Q: What does DFT-r2SCAN give for lanthanum-site tantalum in rhombohedral lanthanum aluminate?
A: The dNN(Ta–O) at q = +2 is 2.02 Å, the off-center displacement of Ta (charge state +2) is 0.57 Å, the dNN(Ta–O) at q = +1 is 2.07 Å, the off-center displacement of Ta (charge state +1) is 0.81 Å, the dNN(Ta–O) at q = 0 is 2.10 Å and the off-center displacement of Ta (charge state 0) is 0.79 Å.